DFT results

formula	symmetry	functional	theoretical largest gap near E_F [eV]	theoretical HOMO-LUMO gap [eV]
CsKSeF6	P312	DFT (r2SCAN)	4.900	4.900